Simulation summary

Calculations on C2H6* dissociation to C2H5* + H* at the (211) surface of rhodium with optB88-vdW//rev-vdW-DF2 (remark: the same calculation in rev-vdW-DF2 missed its lab check) yield a forward barrier E_a,fwd, referenced to the adsorbed reactant of 0.53 eV and an E_TS relative to the gas-phase reactant of 0.12 eV.

With r²SCAN+rVV10//rev-vdW-DF2, we obtain for the reaction Ru(cyclo[C(C(CH3)2)CHCHC(CH3)CHCH])(chd)* → Ru(chd)* + cyclo[C(C(CH3)2)CHCHC(CH3)CHCH]* on Ru(10-11) (chd: 1,3-cyclohexadiene) (remark: the same calculation in rev-vdW-DF2 missed its lab check; close to its periodic image, so may depend on the cell's size) a forward barrier E_a,fwd, referenced to the adsorbed reactant of 0.83 eV.

Calculations on cyclo[C(CHCH)CHCHCHCHCH]* → cyclo[C(CHC)CHCHCHCHCH]* + H* on Mo(111) with RPBE//rev-vdW-DF2 yield a forward barrier E_a,fwd, referenced to the adsorbed reactant of 0.37 eV.

Calculations on the reaction H2* → 2 H* on Ir(111) precovered with 15.5 Zn per nm² (1.03 nm² cell) with RPBE//rev-vdW-DF2 (remark: only an estimate, as no saddle converged) yield a forward barrier E_a,fwd, referenced to the adsorbed reactant of 1.74 eV, a reverse E_a relative to isolated adsorbed products of 0.66 eV and an E_TS relative to the gas-phase reactant of 1.74 eV.

Calculations on the reaction Al(dmap)I* → AlI* + dmap* on Al-terminated θ-CuAl2(001) (dmap: 1-dimethylamino-2-propoxide) with r²SCAN+rVV10//rev-vdW-DF2 (remark: the same calculation in rev-vdW-DF2 missed its lab check; DFT didn't follow the whole path) yield a forward barrier E_a,fwd, referenced to the adsorbed reactant of 1.21 eV.

Calculations on Al(CH3CH(CH3)O)I* → AlI* + CH3CH(CH3)O* on the Al-terminated Al3Ti(110) surface with optB88-vdW//rev-vdW-DF2 (remark: the same calculation in rev-vdW-DF2 missed its lab check; the saddle has no imaginary mode on a rigid slab) yield a forward barrier E_a,fwd, referenced to the adsorbed reactant of 0.79 eV.

Calculations on the reaction CH3* → CH2* + H* on Si-terminated C49-TiSi2(021) (axes a < c < b) with rev-vdW-DF2 (remark: this method missed its lab check) yield a forward barrier E_a,fwd, referenced to the adsorbed reactant of 0.92 eV.

With RPBE//rev-vdW-DF2, we obtain for the cleavage of one Cl atom from adsorbed TiNCl to form TiN* and Cl* on the N/Ti termination of TiN(100) a forward barrier E_a,fwd, referenced to the adsorbed reactant of 1.24 eV.

With rev-vdW-DF2, we obtain for the reaction AlHF* → AlF* + H* on Al/Rh-terminated RhAl(110) (remark: this method missed its lab check; a bond is so stretched that an adsorbate may be little more than its pieces) a forward barrier E_a,fwd, referenced to the adsorbed reactant of 0.01 eV.

Calculations on the elementary step CH3CHNCH3* + * → CH3CNCH3* + H* on RuAl(100) with Al termination with rev-vdW-DF2 (remark: this method missed its lab check) yield a forward barrier E_a,fwd, referenced to the adsorbed reactant of 0.44 eV and an E_TS relative to the gas-phase reactant of -0.99 eV.

With r²SCAN+rVV10//rev-vdW-DF2, we obtain for the reaction Ta(NH2)F* → TaF* + NH2* on N-terminated ε-TaN(10-11) (remark: the same calculation in rev-vdW-DF2 missed its lab check) a forward barrier E_a,fwd, referenced to the adsorbed reactant of 0.70 eV.

Calculations on NO* → N* + O* on Al/Sc-terminated Al3Sc(111) with optB88-vdW//rev-vdW-DF2 (remark: the same calculation in rev-vdW-DF2 missed its lab check) yield a forward barrier E_a,fwd, referenced to the adsorbed reactant of 0.15 eV.

Calculations on the reaction Rh(PF3)* → Rh* + PF3* on Si-terminated MnP-type RhSi(011) (axes b < a < c) with r²SCAN+rVV10//rev-vdW-DF2 (remark: the same calculation in rev-vdW-DF2 missed its lab check) yield a forward barrier E_a,fwd, referenced to the adsorbed reactant of 1.59 eV.

With optB88-vdW//rev-vdW-DF2, we obtain for the reaction SiF3CH3* → CH3* + SiF3* on Si-terminated hexagonal MoSi2(10-11) (remark: the same calculation in rev-vdW-DF2 missed its lab check) a forward barrier E_a,fwd, referenced to the adsorbed reactant of 2.01 eV and an E_TS relative to the gas-phase reactant of 1.61 eV.

Calculations on SiH2N(C(CH3)(NCH3))(CH3)* → SiHN(C(CH3)(NCH3))(CH3)* + H* on the Ni-terminated δ-Ni2Si(100) surface (b < a < c) with r²SCAN+rVV10//rev-vdW-DF2 (remark: the same calculation in rev-vdW-DF2 missed its lab check) yield a forward barrier E_a,fwd, referenced to the adsorbed reactant of 0.37 eV.